Within r²SCAN, Be2(BO3)Cl (R-3c) is found to have a formation energy from the elements of -2.60 eV atom⁻¹. MnCo5Al6 (Cmmm) was studied in r²SCAN, where its volume magnetization μ_0M equals 0.14 T and its spin polarization of the density of states at the Fermi level equals -50 %. Within r2SCAN+SOC, HfNa4O4 (P-1) is found to have a r2SCAN E_g w/ SOC of 3.45 eV. Within r²SCAN, GeB4O7 (Pmn21) is found to have an E_hull of 33 meV per atom, a cohesive energy of 6.36 eV atom⁻¹ and a ρ of 3.81 g/cm3.